Simulation summary

According to PBE0-D3(BJ)//ωB97X-D3(BJ), dissociative ionization of gaseous C2F into CF + C⁺ + 2 e⁻ by electron impact (parent molecule: fluoroethynyl radical) (remark: not checked against measurements) has a thermochemical threshold energy at 0 K of 16.96 eV.

At the ωB97M-V//ωB97X-D3(BJ) level, the gas-phase dissociative electron attachment e⁻ + nPrCHO → CH3CH2CH2CO + H⁻ (parent molecule: butanal) (remark: not checked against measurements) shows a thermochemical threshold energy at 0 K of 2.98 eV.